compound  system  theory  remark  adsorption energy (negative if bound) [eV]
MeNH2 adsorbed on hydroxylated monoclinic ZrO2(-111), with 4.5 bridging OH per nm²  coverage 0.75 per nm², intact  RPA@PBEsol//r2SCAN+rVV10  not checked against measurements; a bond of the surface opens  -1.25